Simulation summary

4H-silicon carbide, zinc at the silicon position (ZnSi), 4H polytype, charge 0, spin 1, on the hexagonal site of Si, about Cs symmetry, nucleus: C with 3 Si at 1.84 to 1.87 Å and 1 Zn at 2.08 Å, 3.36 Å from the atom with the most spin, mean of 2 alike by DFT-HSE06 => isotropic ¹³C hyperfine coupling a 19.6 MHz, axial ¹³C hyperfine coupling b (A∥ = a + 2b) 17.4 MHz, net spin on the atom (in its Voronoi cell) 0.378 electrons, net s spin on the atom (in its PAW sphere) 0.013 electrons, net p spin on the atom (in its PAW sphere) 0.209 electrons